Simulation summary

Within BEEF-vdW, on RPBE's structures, the (0001) surface of Ti4Pt2C3 (P-3m1) (slab: large) is found to have a BEEF-vdW fluorine adsorption energy E_ads of 0.56 eV.